DFT results

Calculations on Fe6CoPt2Ni in P4mm with SevenNet-0 (machine-learned potential) yield a ΔEf of -0.09 eV per atom.
Calculations on Ir4Rh4Zn4MgAl3 in P-42m with DFT (PBEsol) yield a ΔEf of -0.58 eV per atom.
With TM, we obtain for Ba2TaO4 in I4/mmm a ΔEf of -2.92 eV per atom.
With PET-OMAD-S (machine-learned potential), we obtain for K2MgPbI6 in Fm-3m a ΔEf of -1.14 eV per atom.
With HSE06 hybrid DFT, we obtain for PbTl2MoWO8 in R3m a ΔEf of -1.69 eV per atom.
With DFT (PBEsol), we obtain for WCo3 in P4/mmm a ΔEf of 0.07 eV per atom.
Calculations on Mn2CoIn in F-43m with SOGGA (remark: doubtful) yield a ΔEf of 0.14 eV per atom.
With PET-MAD-S 1.6 (machine-learned potential), we obtain for NbZn2Al in P4/mmm a ΔEf of -0.34 eV per atom.
Calculations on Ge3C4 in C2/m with PET-OMAD-S (machine-learned potential) yield a ΔEf of 0.56 eV per atom.
With DFT (PBEsol), we obtain for NaKSe in Cmme a ΔEf of -0.89 eV per atom.
With PET-MAD-S 1.6 (machine-learned potential), we obtain for Hf2Al2C in R-3m a ΔEf of -0.53 eV per atom.
Calculations on K2MoBr5I in I4mm with DFT-LDA (remark: doubtful: it includes the strain energy of another functional's geometry) yield a ΔEf of -1.53 eV per atom.